First-principles data

| Compound | Space group | Case | Theory | Remark | Result |
|---|---|---|---|---|---|
| C15 NbCr2 | Fd-3m | +2% biaxial strain in the (111) plane | GGA-PBE | - | calculated band gap 0.0 eV |
| anatase titanium dioxide | - | - | revPBE | doubtful: it includes the strain energy of another functional's geometry | energy relative to the P42/nmc structure -163.3 meV/atom |
| nickel germanide | F-43m | - | LDA (VWN) | doubtful: it includes the strain energy of another functional's geometry | energy relative to the Pnma structure 692.0 meV/atom |
| cubic double perovskite ScPb<sub>2</sub>SbO<sub>6</sub> | - | +4.5% isotropic strain within the (001) plane | SevenNet-l3i5 (machine-learned potential) | - | energy relative to the unstrained cell 42.74 meV/atom; mean in-plane stress, positive in tension 10.19 GPa |